Calculated properties

crystal, symmetry, case, method, result
SrScSi4N7, "P63mc, No. 186", "gap: HSE06, wavelength: 589, thickness: 500", "r2SCAN with independent particles and HSE06's gap, at long wavelengths", long-wave refractive index by independent particles 2.14; long-wave birefringence by independent particles 0.008
PtVO4, "I41md, No. 109", -, r2SCAN, density 8.30 g/cm³; energy above competing phases 37 meV/atom; cohesive energy 5.27 eV/atom
Y2Mo2C3, "C2/m, No. 12", -, "r2SCAN, quasi-harmonic to first order", mean linear thermal expansion at 300 K by r2SCAN 5.7 10⁻⁶/K; mean linear thermal expansion from 300 to 1000 K by r2SCAN 6.77 10⁻⁶/K; mean Grüneisen parameter at 300 K by r2SCAN 1.23; thermal pressure coefficient at 300 K by r2SCAN 2.72 MPa/K
ScInTe3, "Cmc21, No. 36", -, "r2SCAN+rVV10, averaged at 300 K", mean hole mass 0.56 mₑ